formula, symmetry, functional, result
Cu3GeN, Pm-3m, TM, DOS near E_F (about ±0.2 eV) 0.448 states/eV per atom
Ta2HfB6, P6/mmm, GGA-PBEsol, B_0 300 GPa